Simulation summary

(101) surface of α-cristobalite SiO2 with a single-silanol density of 4.9 nm⁻², C atom (in C6H15HfO3; bonded to 2 H, O and C; one of 3 alike) of the adsorbed product of the step O-H* + Hf(OEt)4 → O-Hf(OEt)3* + EtOH, θ = 0.61 nm⁻²
functional: r2SCAN+rVV10
remark: the product may have lower forms
d(C–H): 1.10 Å
d(C–O): 1.41 Å
C–C bond length: 1.52 Å
vertical position with respect to the top non-H surface atom prior to adsorption: 2.9 Å